Q: What does LAK ΔSCF on r2SCAN geometries give for a Ga atom (with a share of the trapped electrons; neighbours O at 1.89, 1.94 and 2.01 Å; nearest metal Ga at 2.56 Å; 1.5 Å from the defect) at an O vacancy holding one H (charge -1; as H on metal; the missing O was bonded to 3 Ga and 1 Zn; nearest metals Ga at 1.5 Å, Ga at 1.8 Å, Zn at 2.2 Å, Ga at 2.4 Å and Zn at 3.4 Å) in amorphous indium gallium zinc oxide with an atomic ratio of In:Ga:Zn = 1:4:1 (remark: not checked against measurements; a learned potential made the glass; it may ionize in a larger cell; metals trap two of the electrons, and in HSE06 such forms are almost never as stable as charge +1; without the cell's charged background, about 0.2 eV higher per unit of positive charge)?
A: The Ga 2p XPS binding energy shift vs. the mean over Ga atoms in the defect-free film is -0.79 eV.

Task: estimate the r2SCAN ΔSCF on HSE06 geometries result for a Ga atom (bonded to 4 O at 1.81 to 1.95 Å; 2.4 Å from the defect's centre; 4.0 Å into the β-Ga2O3 from the interface) at interstitial H (charge +1; 4.0 Å into the β-Ga2O3 from the interface) in a stack of amorphous Al₂O₃ on (-201) β-Ga₂O₃ (remark: atoms' shifts narrowly missed their lab check; one small model of the interface; the glass has partly ordered).
Answer: Ga 2p core-level shift relative to the same atom in the defect-free structure 0.73 eV

Q: What does HSE06 ΔSCF on r2SCAN geometries give for a Ga atom (neighbours O at 1.78, 1.87, 1.87 and 1.94 Å; nearest metal Zn at 2.83 Å; 1.91 Å from the defect) at an O vacancy (charge +2; the missing O was bonded to 3 Ga; nearest metals Ga at 1.7 Å, Ga at 1.9 Å, Ga at 2.5 Å, Ga at 3.3 Å and Zn at 3.3 Å) in amorphous oxide of Ga and Zn in the atomic ratio 2:1 (remark: not checked against measurements; a learned potential made the glass; includes a lasting rearrangement of the glass; without the cell's charged background, about 0.2 eV higher per unit of positive charge)?
A: The Ga 2p XPS binding energy shift vs. the mean over Ga atoms in the defect-free film is 0.31 eV.

Q: What does HSE06 ΔSCF on r2SCAN geometries give for a Ga atom (neighbours O at 1.95, 2.00, 2.09, 2.32 and 2.34 Å; H at 1.55 Å; nearest metal Ga at 3.07 Å; 1.55 Å from the defect) at interstitial H (charge -1; as H on metal; nearest metals Ga at 1.6 Å, Ga at 2.8 Å, Ga at 2.9 Å, Ga at 3.0 Å and Ga at 3.2 Å) in amorphous Ga2O3 (remark: not checked against measurements; a learned potential made the glass; usually not the lowest form at this charge; without the cell's charged background, about 0.2 eV higher per unit of positive charge)?
A: The Ga 2p XPS binding energy shift vs. the mean over Ga atoms in the defect-free film is -0.11 eV.

Q: What does LAK ΔSCF on r2SCAN geometries give for a Ga atom (neighbours O at 1.83, 1.83, 1.86 and 1.95 Å; nearest metal Ga at 2.75 Å; 3.12 Å from the defect) at an O vacancy (charge +2; the missing O was bonded to 3 Ga; nearest metals Ga at 2.2 Å, Ga at 2.6 Å, Ga at 2.9 Å, Ga at 3.1 Å and Ga at 3.1 Å) in amorphous oxide of In and Ga in the atomic ratio 1:5 (remark: not checked against measurements; a learned potential made the glass; without the cell's charged background, about 0.2 eV higher per unit of positive charge)?
A: The Ga 2p XPS binding energy shift vs. the mean over Ga atoms in the defect-free film is 1.08 eV.

Task: estimate the r2SCAN ΔSCF result for Ga on Ti's site next to interstitial H in rutile TiO2 (space group P42/mnm) (charge 0, atom: Ga with 6 O at 1.94 to 2.03 Å, part of the defect) (remark: such values missed their lab check, which had only other elements).
Answer: Ga 2p XPS chemical shift vs. Ga on the Ti site (q = -1) 0.08 eV, Ga 2p BE shift due to initial-state effects, relative to the Ga-on-Ti defect at q = -1 0.05 eV and Ga 2p XPS shift due to final-state effects (referenced to gallium substituting for titanium in the -1 charge state) 0.03 eV

Task: estimate the r2SCAN ΔSCF result for a beryllium-for-gallium substitution (BeGa) in GaSb-I (charge -1, atom: Ga with 4 Sb at 2.65 to 2.67 Å, 4.3 Å from the defect) (remark: such values missed their lab check, which had only other elements; one k-point can split like atoms by about 0.3 eV).
Answer: E_B(Ga 2p) − E_B(Ga 2p, perfect crystal) -0.22 eV, initial-state Ga 2p binding-energy shift with respect to the pristine crystal -0.22 eV and ΔE_B(Ga 2p) due to final-state effects (vs. the pristine host) 0.00 eV

Task: estimate the r2SCAN ΔSCF on HSE06 geometries result for a Ga atom (bonded to 1 O at 1.91 Å and 3 N at 1.95 to 1.97 Å; 5.2 Å from the defect's centre; 0.8 Å into the GaN from the interface at the Ga face (0001) of GaN) at a Ga vacancy (charge +3; 6.1 Å into the GaN from the interface at the Ga face (0001) of GaN) in a stack of Al2O3 on GaN(0001) (remark: atoms' shifts narrowly missed their lab check; one small model of the interface; the glass has partly ordered; atoms move off their sites).
Answer: Ga 2p core-level shift relative to the same atom in the defect-free structure 0.91 eV

Q: What does HSE06 ΔSCF on r2SCAN geometries give for a Ga atom (with a share of the trapped electrons; neighbours O at 1.86, 1.87 and 1.95 Å; nearest metal In at 2.58 Å; 2.98 Å from the defect) at interstitial H (charge -1; as a hydroxyl; nearest metals Zn at 2.5 Å, Ga at 2.5 Å, Zn at 2.6 Å, Ga at 2.7 Å and Zn at 2.8 Å) in amorphous indium gallium zinc oxide with an atomic ratio of In:Ga:Zn = 1:1:2 (remark: not checked against measurements; a learned potential made the glass; metals trap two of the electrons, and in HSE06 such forms are almost never as stable as charge +1; includes a lasting rearrangement of the glass; without the cell's charged background, about 0.2 eV higher per unit of positive charge)?
A: The Ga 2p XPS binding energy shift vs. the mean over Ga atoms in the defect-free film is -0.53 eV.

Q: What does PBEsol ΔSCF on HSE06 geometries give for a Ga atom (bonded to 4 O at 1.82 to 1.87 Å; 1.8 Å from the defect's centre; 2.5 Å into the amorphous InGaZnO4 from the interface) at an O vacancy (charge +2; 3.9 Å into the amorphous InGaZnO4 from the interface) in a stack of amorphous InGaZnO₄ with an amorphous Al₂O₃ overlayer (remark: atoms' shifts narrowly missed their lab check; one small model of the interface; includes a wider rearrangement of the stack; an unsure alignment)?
A: The Ga 2p core-level shift with respect to the mean binding energy in the interior of a-InGaZnO₄ without the defect is -0.09 eV, the ΔE_init(Ga 2p) relative to the mean binding energy inside defect-free a-InGaZnO₄ is -0.04 eV and the Ga 2p CLS, screening part (ref. mean line inside defect-free a-InGaZnO₄) is -0.05 eV.

Q: What does LAK ΔSCF on r2SCAN geometries give for a Ga atom (neighbours O at 1.83, 1.84 and 1.86 Å; H at 1.63 Å; nearest metal Ga at 2.84 Å; 1.63 Å from the defect) at an O vacancy holding one H (charge +1; as H on metal; the missing O was bonded to 2 In and 2 Ga; nearest metals Ga at 1.9 Å, In at 2.1 Å, In at 2.3 Å, Ga at 2.5 Å and Ga at 3.7 Å) in amorphous oxide of In and Ga in the atomic ratio 1:2 (remark: not checked against measurements; a learned potential made the glass; the structure isn't a minimum in HSE06; without the cell's charged background, about 0.2 eV higher per unit of positive charge)?
A: The Ga 2p XPS binding energy shift vs. the mean over Ga atoms in the defect-free film is 0.28 eV.

Task: estimate the PBEsol ΔSCF on r2SCAN geometries result for a beryllium–vacancy defect pair (BeGa–VAs) in zinc blende GaAs (space group F-43m) (charge +2, atom: Ga with 3 As at 2.39 to 2.40 Å, 3.0 Å from the defect) (remark: such values missed their lab check, which had only other elements; one k-point can split like atoms by about 0.3 eV).
Answer: E_B(Ga 2p) − E_B(Ga 2p, perfect crystal) 0.83 eV